compound	space group	case	theory	site spin magnetisation (Voronoi-cell integration) [electrons]
β-Si₃N₄	#176	Irᵢ, charge +2, spin 1/2, about Ci symmetry, nucleus: Ir with 6 N at 2.26 to 2.54 Å, part of the defect and with the most spin	r2SCAN on HSE06 geometries	0.722
monoclinic HfO₂	#14	Nb_Hf–Fᵢ center, charge -2, spin 1, about C1 symmetry, nucleus: Nb with 7 O at 2.07 to 2.33 Å, part of the defect and with the most spin	r2SCAN on HSE06 geometries	1.425